Calculated properties

cubic KSrRhH$_6$ (space group F$\bar{4}$3m, No. 216) | PET-OMAD-S (machine-learned potential) | isotropic aggregate V$_P$ 4.087 km s⁻¹ | polycrystalline transverse sound velocity 2.294 km s⁻¹ | elastic Debye temperature θ$_D$ 327.3 K
tetragonal Sc$_2$AuIn (space group P4/mmm, No. 123), at 0.5 GPa | PET-OMat-S (machine-learned potential) (remark: without LO-TO splitting) | maximum zone-center phonon frequency (no LO-TO splitting) 219 1/cm
monoclinic CsC$_2$O$_2$ (space group C2/m, No. 12), +2.4% strain along the [010] axis, no transverse cell relaxation | r2SCAN (remark: without LO-TO splitting) | maximum zone-center phonon frequency (no LO-TO splitting) 1784 1/cm
orthorhombic Ba$_2$NiSi$_3$ (space group Pmm2, No. 25) | r2SCAN | average DOS within approximately ±0.2 eV of the Fermi level 0.547 states/eV per atom | direction-averaged Drude plasma frequency 3.060 eV | direction-averaged ρλ 22.52 10⁻¹⁶ Ω m²
ScIn2N3 (space group P-3m1), -1.5% biaxial strain in the (0001) plane | r2SCAN | average volume per atom 12 Å^3/atom
Ge-III, [110]–[001] shear strain: +3.38% | HSE06 | calculated min. direct gap 0.945 eV | E$_{strain}$ 4.143 meV atom⁻¹ | tangential stress 1.888 GPa
monoclinic SnCl$_2$ (space group C2/m, No. 12) | rVV10 | lowest optical phonon frequency at Γ (imaginary shown as negative) 19.80 1/cm
orthorhombic Ca$_2$Pd$_2$Sn (space group Immm, No. 71) | r2SCAN | intrinsic resistivity at 300 K 16 μΩ-cm
tetragonal HfTiSi$_2$O$_8$ (space group I$\bar{4}$m2, No. 119), at the lattice parameters of HfSnSi$_2$O$_8$ | PBEsol+DMFT | largest local d moment surviving at long times in the paramagnet 0.000 μ_B | largest unscreened (instantaneous) d-shell local moment 1.144 μ_B
MoGeAs (space group P4/nmm) | PBEsol | E$_{form}$ -0.1 eV atom⁻¹
rhombohedral CrCu$_3$Te$_3$Se (space group R3m, No. 160) | MACE-MPA-0 (machine-learned potential) | E$_{form}$ -0.2 eV atom⁻¹
tetragonal In$_5$P$_4$As (space group I$\bar{4}$, No. 82) | r2SCAN | average volume per atom 26 Å^3/atom
rhombohedral HgMn$_3$S$_2$Te$_2$ (space group R3m, No. 160) | r2SCAN+rVV10 (remark: not the ground state) | largest local magnetic moment (spin contribution) 4.516 μ_B
tetragonal CdHgZn$_2$S$_4$ (space group I$\bar{4}$, No. 82) | PBEsol (remark: doubtful) | ε(0) 12
ZrTaNb2Ge2 (space group P4mm) | HSE06 | average DOS within approximately ±0.4 eV of the Fermi level 0.300 states/eV per atom
MgCdSn2P2As2 (space group P1), +1.5% uniaxial strain along [100] | PET-OMat-S (machine-learned potential) | lowest optical phonon frequency at Γ (imaginary shown as negative) 58.18 1/cm
tetragonal Ga$_5$PAs$_4$ (space group I$\bar{4}$, No. 82) | PBEsol (remark: doubtful) | ε(0) 15
tetragonal HfV$_3$P$_2$ (space group I4mm, No. 107), under biaxial strain of +0.75% in the (110) plane | PBEsol | lowest optical phonon frequency at Γ (imaginary shown as negative) 121.8 1/cm
tetragonal LiZn$_2$AlO$_4$ (space group I$\bar{4}$2m, No. 121) | PBEsol | lowest optical phonon frequency at Γ (imaginary shown as negative) 152.7 1/cm | average high-frequency dielectric constant 3.622 | long-wavelength index of refraction (isotropic average) 1.903 | refractive index difference n$_e$ − n$_o$ -0.003
tetragonal AgAcPH (space group P4/nmm, No. 129), [100]–[001] shear strain: +3.6% | HSE06 | calculated min. direct gap 0.619 eV
orthorhombic Ta$_2$TiWSi$_4$ (space group Pmm2, No. 25) | HISS | calculated bandgap energy 0.0 eV
Zr6Ti4AgPd (space group I4/mmm) | PBEsol | bulk modulus B$_0$ 113 GPa
rhombohedral Mg$_2$Hg$_2$ZnS$_5$ (space group R3m, No. 160), at the lattice parameters of Cd$_2$Hg$_2$ZnS$_5$ | HSE06 | calculated bandgap energy 1.4 eV
orthorhombic VNi$_2$ (space group Cmcm, No. 63) | BLYP (remark: doubtful: it includes the strain energy of another functional's geometry) | E$_{form}$ -0.2 eV atom⁻¹